When (In, Nb)-codoped t-HfO$_{2}$ (P42/nmc) with dopants on 12.5% and 12.5% of cation sites, respectively (stress-free, one quasi-random Hf24In4Nb4O64 cell) is calculated with r2SCAN+rVV10 (remark: this method missed its lab check; the tetragonal cell is distorted, and is tetragonal only on average), the E − E_Pca2_1 is 51.5 meV per formula unit.
When an O atom (bonded to 2 In and 2 Zn; 3.44 Å from the defect) at an O vacancy (charge +2; the missing O was bonded to 3 In and 1 Zn; nearest metals In at 2.2 Å, In at 2.4 Å, In at 2.8 Å, In at 3.3 Å and Zn at 3.5 Å) in InGaZnO$_{4}$ (amorphous, low density, 5.53 g/cm³) is calculated with LAK on r2SCAN geometries (remark: such values missed their lab check; a learned potential made the glass; includes a lasting rearrangement of the glass; the sign means little, as η is near 1), the ¹⁷O C_Q is -1.21 MHz.
We ran r2SCAN+rVV10 on the etch step (*Ge)2(*SiH)GeF + HF(g) → (*Ge)(*SiH)GeF2 + *GeH (HF breaking the Ge-Ge back bond) on Si0.5Ge0.5(100)-(2×1), with one H on each dimer atom (1.22 nm² cell) (remark: not checked against measurements; one random arrangement of the alloy) and found that its binding energy of the reactant on the surface before reaction (negative if bound) is -0.55 eV and its ΔE from the separated reactants to the product is -0.07 eV.
When the C interstitial near the SiO$_{2}$/4H-SiC(1-100) interface (0.1 Å into the amorphous SiO2 from interface 1, bonded to 1 C + 1 O + 1 Si at charge +2, bonded to 1 C + 3 Si at charge -2) is calculated with TASK (remark: one site in one model; a metastable level in HSE06; includes a wider rearrangement of the stack; the same calculation in HSE06 missed its lab check), the (+1/0) charge transition level above the VBM of 4H-SiC is 0.75 eV.
When 180° domain wall on (010) in ferroelectric orthorhombic Pca2_1 Hf$_{0.5}$Zr$_{0.5}$O$_{2}$ with Zr substituted for Hf at the wall (with the tetragonal pattern reversed and the polar layers in register, which is locally Pbca, cations ordered in planes that alternate along c, at +1% biaxial strain across the polar axis, charge 0, defect at (0, 0, 0) of the non-polar parent's cell, one defect per 53 Å² of wall) is calculated with HSE06 on r2SCAN+rVV10 geometries (remark: not checked against measurements), the defect–domain-wall binding energy (positive = attractive) is 0.001 eV and the abs(E$_{domain}$ 1 − E$_{domain}$ 2) of the defect is 0.001 eV.
We ran transition-state theory on HSE06-D3(BJ)//r2SCAN+rVV10 with a ωB97M-V cluster correction on the etch step (*O)3HfF + HCl(g) → (*O)2HfClF···*OH (HCl adding across the Hf-O back bond; Hf in place of the reacting Si atom) on OH-terminated SiO$_{2}$(101) (α-cristobalite, single silanols, 4.9 OH nm⁻²) (1.63 nm² cell) (remark: r2SCAN+rVV10 missed its lab check on barriers; a lower adsorbed state, with the proton already passed, may exist) and found that its log₁₀[k(25 °C)/s⁻¹] for reaction from the adsorbed complex is 6.7, its log₁₀[k(250 °C)/s⁻¹] for reaction from the adsorbed complex is 9.0 and its log₁₀[k(600 °C)/s⁻¹] for reaction from the adsorbed complex is 10.2.
We ran HSE06-D3(BJ)//r2SCAN+rVV10 on the reaction N-H* + Ru(chd)(CO)3 → N-Ru(CO)3(chd·H)* (with further changes of bonds; Ru(chd)(CO)3 = tricarbonyl(1,3-cyclohexadiene)ruthenium) on AlN(0001), with NH2 on three in four of the top Al atoms and NH3 on the rest (1.00 nm² cell) (remark: r2SCAN+rVV10 missed its lab check on barriers; the polar slab has an unscreened field) and found that its activation barrier relative to the adsorbed state is 2.77 eV and its ΔE$_{TS}$ (vs. separated reactants) is 2.14 eV.
When the gas-phase ion-pair formation e⁻ + InMe2(OH) → InMe(OH)⁺ + CH3⁻ + e⁻ is calculated with CCSD(T)//ωB97X-D3(BJ) (remark: not checked against measurements), the 0 K thermochemical threshold energy is 9.28 eV.
When cleavage of the P(SH)$_{2}$–SH bond in gas-phase P(SH)$_{3}$ is calculated with B2GP-PLYP-D3(BJ)//ωB97X-D3(BJ) (remark: not checked against measurements), the bond strength (BDE, 0 K) is 2.53 eV.
When the reaction O-H* + SiMe2(NMe2)2 → O-SiMe2(NMe2)* + HNMe2 (SiMe2(NMe2)2 = bis(dimethylamino)dimethylsilane) on β-phase Si$_{3}$N$_{4}$(0001) covered by 6.0 OH and 6.0 NH per nm² (1.50 nm² cell) is calculated with ωB97M-V//r2SCAN+rVV10 (remark: r2SCAN+rVV10 missed its lab check on barriers; a lower path may exist; the slab has a lower form), the activation barrier relative to the adsorbed state is 0.66 eV and the ΔE$_{TS}$ (vs. separated reactants) is -0.29 eV.
We ran r2SCAN+rVV10//rev-vdW-DF2 on the reaction cyclo[CCCHCHCH]* → CCHCHCHC* on Si-terminated ZrSi2(021) (axes c < a < b) (remark: not checked against measurements) and found that its reaction energy for separately adsorbed reactants and products is 0.83 eV.
When the reaction SiBrI$_{3}$⁺(g, rearranged) → SiI$_{3}$⁺(g) + Br(g) is calculated with ωB97M-V//ωB97X-D3(BJ) (remark: not checked against measurements), the ΔE of dissociation at 0 K is 1.54 eV.
When Sb$_{\mathrm{N}}$ in GaN (charge +1, spin 1/2, about C1 symmetry, nucleus: Ga with 3 N at 1.92 to 1.94 Å and 1 Sb at 2.41 Å, 2.41 Å from the atom with the most spin) is calculated with HSE06 (remark: the isotropic part lacks core polarization), the smallest-magnitude principal value of the ⁶⁹Ga hyperfine tensor is -27.8 MHz, the ⁶⁹Ga principal hyperfine coupling constant (second largest in magnitude) is -45.0 MHz and the ⁶⁹Ga principal hyperfine coupling constant (largest in magnitude) is -45.7 MHz.
We ran PBE0-D3(BJ)//ωB97X-D3(BJ) on the gas-phase ion-pair formation e⁻ + AlHPh → AlH⁺ + Ph⁻ + e⁻ (remark: not checked against measurements) and found that its 0 K thermochemical threshold energy is 9.70 eV.
We ran ωB97M-V//ωB97X-D3(BJ) on the gas-phase dissociation LaCl2(NMe2)⁻ → LaCl2 + NMe2⁻ (remark: not checked against measurements) and found that its ΔE of dissociation at 0 K is 4.18 eV.
We ran r2SCAN on HSE06 geometries on C$_{\mathrm{O}}$ in alpha-Al$_{2}$O$_{3}$ (R-3c, #167) (charge +1, spin 1/2, about C1 symmetry, nucleus: Al with 6 O at 1.83 to 1.97 Å, 2.92 Å from the atom with the most spin) (remark: this charge is never the stable one) and found that its ²⁷Al quadrupolar coupling constant is 4.75 MHz and its net unpaired spin inside the atomic Voronoi polyhedron is 0.006 electrons.
When a Zn atom (bonded to 5 O; 2.75 Å from the defect) at interstitial H (charge +1; as a hydroxyl; nearest metals In at 2.5 Å, In at 2.7 Å, In at 2.7 Å, In at 2.7 Å and Zn at 2.7 Å) in amorphous In-Ga-Zn-O (In:Ga:Zn = 2:2:1) is calculated with r2SCAN (remark: not checked against measurements; a learned potential made the glass; includes a lasting rearrangement of the glass; without the cell's charged background, about 0.2 eV higher per unit of positive charge; with the core hole its sign may differ), the ΔE$_{B}$(Zn 1s, initial state) with respect to the pristine-film Zn average is -0.29 eV and the initial-state Zn 1s core-level binding energy shift relative to the same atom in the defect-free structure is 0.12 eV.
When the aqueous cleavage of the Si-O bond of Si(OH)-O at a corner of the prism Si6O9, on the edge between its two triangles, whose other corners bear H (a cluster model of SiO2) by OH⁻ (3 further explicit waters, etchant at 1 mol/L, associative path) is calculated with ωB97M-V/SMD//B3LYP-D4 (remark: this method missed its lab check), the gas-phase electronic contribution to the activation free energy at 25 °C is 50.0 kJ mol⁻¹, the implicit-solvent correction to the activation free energy at 25 °C is 12.9 kJ mol⁻¹, the ZPE contribution to ΔG‡ at 25 °C is -2.1 kJ mol⁻¹, the thermal enthalpy contribution to ΔG‡ at 25 °C is -4.3 kJ mol⁻¹ and the entropic barrier −TΔS‡ at 25 °C is 10.7 kJ mol⁻¹.
We ran transition-state theory on RPBE//r2SCAN+rVV10 on the reaction GeH3CH3(g) → GeH2CH3* + H* (dissociative adsorption) at two bonded surface atoms (bare Ge and bare Ge) on otherwise H-passivated Ge(110) surface (1.36 nm² cell) (remark: r2SCAN+rVV10 missed its lab check on barriers) and found that its log10 of the gas-surface reaction rate in s⁻¹ per free site at a reactant gas pressure of 1 Torr and 300 °C is -7.4, its log10 of the gas-surface reaction rate in s⁻¹ per free site at a reactant gas pressure of 1 Torr and 400 °C is -6.0 and its log10 of the gas-surface reaction rate in s⁻¹ per free site at a reactant gas pressure of 1 Torr and 500 °C is -5.0.
When the reaction La(CH3)2* + F* + CH4(g) → La(CH3)3* + HF(g) at a top La atom (originally bonded to 9 F) on LaF$_{3}$(0001) (1.33 nm² cell) is calculated with r2SCAN+rVV10 (remark: not checked against measurements), the energy of reaction for ligand uptake is 3.51 eV.
We ran ωB97M-V//ωB97X-D3(BJ) on the gas-phase dissociative ionization e⁻ + BCl2(NHtBu) → BCl(NHtBu) + Cl⁺ + 2 e⁻ (remark: not checked against measurements) and found that its 0 K thermochemical threshold energy is 18.20 eV.
We ran r2SCAN on an O atom (bonded to 1 Ga and 2 Zn; 3.42 Å from the defect) at interstitial H (charge -1; as H on metal; nearest metals Zn at 1.6 Å, In at 2.2 Å, Ga at 2.2 Å, Ga at 3.3 Å and Zn at 3.6 Å) in amorphous In-Ga-Zn oxide (In:Ga:Zn = 1:2:1) (remark: such values missed their lab check; a learned potential made the glass; usually not the lowest form at this charge; includes a lasting rearrangement of the glass) and found that its ¹⁷O C_Q is 4.80 MHz and its asymmetry η$_{Q}$ of the quadrupole coupling tensor is 0.75.
When the aqueous equilibrium [Ca(H2O)8]²⁺ + C2H6O7P2²⁻ ⇌ [Ca(C2H6O7P2)(H2O)5] + 3 H2O (ligand, in any protonation state: 1-hydroxyethane-1,1-diphosphonate) is calculated with PBE0-D3(BJ)/SMD//B3LYP-D4 with 12 explicit outer waters (remark: the same calculation in ωB97M-V/SMD missed its lab check; the method's mean absolute error on like measurements is 2.2 log units), the log stability constant (log₁₀ K) at 25 °C is 9.2.
When the electron-impact fragmentation of SiH$_{2}$(SH) gas into the positive ion SiH$_{2}$⁺ and the negative ion SH⁻ is calculated with ωB97M-V//ωB97X-D3(BJ) (remark: not checked against measurements), the 0 K thermochemical threshold energy is 9.53 eV.